Crystal  Case  Theory  Remark  Result
aqueous cleavage of the Si-H bond of Si(SiH3)(CH3)(OH)-H (a cluster model of silicon with carbon) by HF  3 further explicit waters, etchant at 1 mol/L, associative path  r2SCAN-D4/SMD//B3LYP-D4  this method missed its lab check  effective activation Gibbs energy at 25 °C (maximum rise above the lowest preceding minimum, reactants included) 63.0 kJ mol⁻¹; per-bond log10 TST rate (rate in s⁻¹) for 1 M etchant at T = 25 °C 1.7
Si–C bond-breaking reaction of Si(OH)₃-CH₂SiH₃ (a cluster modeling SiC or SiCO) with F⁻ in water  4 further explicit waters, etchant at 1 mol/L, associative path  LC-ωPBE-D3(BJ)/SMD//B3LYP-D4  this method missed its lab check  effective activation Gibbs energy at 25 °C (maximum rise above the lowest preceding minimum, reactants included) 155.4 kJ mol⁻¹; per-bond log10 TST rate (rate in s⁻¹) for 1 M etchant at T = 25 °C -14.4
aqueous Si–Cl bond breaking by H2O with NH₃ as promoter in Si(SiH₃)₃–Cl (cluster model for Si following halogen-based etching)  3 further explicit waters, etchant at 1 mol/L, associative path  LC-ωPBE-D3(BJ)/SMD//B3LYP-D4  this method missed its lab check; rough, as its top isn't a saddle  effective activation Gibbs energy at 25 °C (maximum rise above the lowest preceding minimum, reactants included) 30.4 kJ mol⁻¹; per-bond log10 TST rate (rate in s⁻¹) for 1 M etchant at T = 25 °C 7.5
peracetic acid oxidation of the Si–H bond of the Si model cluster Si(SiH₃)(OH)₂–H in aqueous solution  3 further explicit waters, etchant at 1 mol/L, multistep oxidation  LC-ωPBE-D3(BJ)/SMD//B3LYP-D4  this method missed its lab check  effective activation Gibbs energy at 25 °C (maximum rise above the lowest preceding minimum, reactants included) 120.2 kJ mol⁻¹; per-bond log10 TST rate (rate in s⁻¹) for 1 M etchant at T = 25 °C -8.3
Si–C bond cleavage in Si(OH)₃-CH(SiH₃)₂ (SiC or SiCO cluster model) via acid hydrolysis with H₃O⁺ in water  3 further explicit waters, etchant at 1 mol/L, an alternative to the lowest path found, direct path with no adduct  LC-ωPBE-D3(BJ)/SMD//B3LYP-D4  this method missed its lab check; probably too high, as the hydronium must stay beside the bond  effective activation Gibbs energy at 25 °C (maximum rise above the lowest preceding minimum, reactants included) 179.5 kJ mol⁻¹
Ge–Ge bond cleavage in GeH₂(GeH₃)-GeH₃ (Ge cluster model) by H2O, assisted by H₃PO₄, in aqueous solution  3 further explicit waters, etchant at 1 mol/L, direct path with no adduct  ωB97M-V/C-PCM//B3LYP-D4  this method missed its lab check; ωB97M-V's barriers for Ge and SiGe are far above those from measured etch rates  effective activation Gibbs energy at 25 °C (maximum rise above the lowest preceding minimum, reactants included) 190.7 kJ mol⁻¹; per-bond log10 TST rate (rate in s⁻¹) for 1 M etchant at T = 25 °C -20.6
aqueous reaction Si(NH₂)₂F-N(SiH₃)₂ + OH⁻ (Si–N scission, SiN_x cluster model)  3 further explicit waters, etchant at 1 mol/L, associative path  LC-ωPBE-D3(BJ)/SMD//B3LYP-D4  this method missed its lab check; probably overstates the barrier, as another protonated group would leave first; ωB97M-V's Si-N barriers are far below those from measured etch rates  ΔG‡ at 25 °C (maximum rise in G from the reactants or any prior on- or off-path minimum) 59.3 kJ mol⁻¹; per-bond log10 TST rate (rate in s⁻¹) for 1 M etchant at T = 25 °C 2.4
Ga-O bond breaking by H₂O₂(aq), without O-O scission, in Ga₂O₃ modeled as a GaF₂(H₂O)-OGa(OH)₂(H₂O) cluster  3 further explicit waters, etchant at 1 mol/L, an alternative to the lowest path found, a path on which the metal first binds the new group  ωB97M-V/C-PCM//B3LYP-D4  this method missed its lab check; the metal has fewer neighbors than in many solids, so may react far more easily than its film; the metal may hold too few waters; ωB97M-V's barriers on metals are below measured ones; forms with a further bridge, which can be much lower, were left out  effective activation Gibbs energy at 25 °C (maximum rise above the lowest preceding minimum, reactants included) 55.6 kJ mol⁻¹
H₃PO₄-induced Si–O bond scission in Si(OSiH₃)₂(CH₃)–OSiH₃ (low-k OSG cluster model) in water  3 further explicit waters, etchant at 1 mol/L, associative path  r2SCAN-D4/SMD//B3LYP-D4  this method missed its lab check  effective activation Gibbs energy at 25 °C (maximum rise above the lowest preceding minimum, reactants included) 84.5 kJ mol⁻¹; per-bond log10 TST rate (rate in s⁻¹) for 1 M etchant at T = 25 °C -2.0
the aqueous cleavage of the Sn-O bond of Sn(CH3)(OH)2-OSn(OH)2CH3 (a cluster model of a tin-oxo resist) by acetic acid  3 further explicit waters, etchant at 1 mol/L, an alternative to the lowest path found, a path on which the metal first binds the new group  r2SCAN-D4/SMD//B3LYP-D4  this method missed its lab check; rough, as a constrained structure stands in for a saddle; the metal has fewer neighbors than in many solids, so may react far more easily than its film; the metal may hold too few waters; ωB97M-V's barriers on metals are below measured ones; forms with a further bridge, which can be much lower, were left out  effective activation Gibbs energy at 25 °C (maximum rise above the lowest preceding minimum, reactants included) 38.2 kJ mol⁻¹
Si–N bond-breaking reaction between OH⁻ and Si(OH)₂-NH in the Si3N4 model ring Si(OH)₂NH(SiH₂NH) under aqueous conditions  3 further explicit waters, etchant at 1 mol/L, associative path  PBE0-D3(BJ)/SMD//B3LYP-D4  this method missed its lab check; ωB97M-V's Si-N barriers are far below those from measured etch rates  effective activation Gibbs energy at 25 °C (maximum rise above the lowest preceding minimum, reactants included) 46.8 kJ mol⁻¹; per-bond log10 TST rate (rate in s⁻¹) for 1 M etchant at T = 25 °C 4.6
the aqueous oxidation of the Ge-H bond of Ge(OH)3-H by H2O2  3 further explicit waters, etchant at 1 mol/L, multistep oxidation  r2SCAN-D4/SMD//B3LYP-D4  this method missed its lab check; ωB97M-V's barriers for Ge and SiGe are far above those from measured etch rates  effective activation Gibbs energy at 25 °C (maximum rise above the lowest preceding minimum, reactants included) 91.9 kJ mol⁻¹; per-bond log10 TST rate (rate in s⁻¹) for 1 M etchant at T = 25 °C -3.3
Si-Si bond-breaking attack of HF₂⁻(aq) on the SiH₂(OH)-Si(OH)₃ cluster model of silicon  3 further explicit waters, etchant at 1 mol/L, an alternative to the lowest path found, associative path  ωB97M-V/C-PCM//B3LYP-D4  this method missed its lab check  effective activation Gibbs energy at 25 °C (maximum rise above the lowest preceding minimum, reactants included) 72.1 kJ mol⁻¹
Si nitride Si-N scission by HCl (Si(NH₂)₃-NHSiH₃ cluster, aqueous phase)  3 further explicit waters, etchant at 1 mol/L, its parts already together, an alternative to the lowest path found, direct path with no adduct  LC-ωPBE-D3(BJ)/SMD//B3LYP-D4  this method missed its lab check; ωB97M-V's Si-N barriers are far below those from measured etch rates  effective activation Gibbs energy at 25 °C (maximum rise above the lowest preceding minimum, reactants included) 142.8 kJ mol⁻¹
F⁻-induced Ge–O bond scission in the GeO₂ model cluster GeCl₂(OH)-OGeH₃ in water  3 further explicit waters, etchant at 1 mol/L, associative path  ωB97M-V/SMD//B3LYP-D4  this method missed its lab check  effective activation Gibbs energy at 25 °C (maximum rise above the lowest preceding minimum, reactants included) 39.9 kJ mol⁻¹; per-bond log10 TST rate (rate in s⁻¹) for 1 M etchant at T = 25 °C 5.8; log10 of the dilute-limit bimolecular TST rate constant per bond in M⁻¹ s⁻¹ at 25 °C 7.3
reaction of H₃O⁺(aq) with the SiO₂ model cluster SiF₃-OSi(OH)₂F that hydrolyzes the Si–O bond  3 further explicit waters, etchant at 1 mol/L, associative path  r2SCAN-D4/SMD//B3LYP-D4  this method missed its lab check; probably too high, as the hydronium must stay beside the bond  effective activation Gibbs energy at 25 °C (maximum rise above the lowest preceding minimum, reactants included) 62.3 kJ mol⁻¹; per-bond log10 TST rate (rate in s⁻¹) for 1 M etchant at T = 25 °C 1.9